NH2 adsorbed on Ru(0001) precovered with 1.9 chd per nm², 1.59 nm² cell, chd: 1,3-cyclohexadiene by rev-vdW-DF2 (remark: this method missed its lab check on clean surfaces) -> formation energy referenced to gas-phase NH3 and H2 -0.64 eV
bare TiN(100), F atom (bonded to Mo; 3.9 Å above the adsorbate-free surface's top heavy atom) of intact adsorbed MoF6, coverage 0.86 per nm² by r²SCAN+rVV10 -> bond length d(F-Mo) 1.90 Å
dissociative electron attachment to gas-phase TaO(NH2)3 yielding O⁻ and Ta(NH2)3 by ωB97M-V//ωB97X-D3(BJ) (remark: not checked against measurements) -> thermochemical threshold at 0 K 6.82 eV
monoclinic HfO2, Ti interstitial defect, total magnetic moment 1 μB for q = +3 and 0 μB for q = +2 by DFT-r2SCAN (remark: the spin is unsure; the host also self-traps holes; such barriers missed their lab check, and real ones can be far lower) -> classical barrier for hole capture at charge state +2 (configuration-coordinate diagram) 1.07 eV, Marcus barrier height for hole trapping at the defect with charge +2 0.75 eV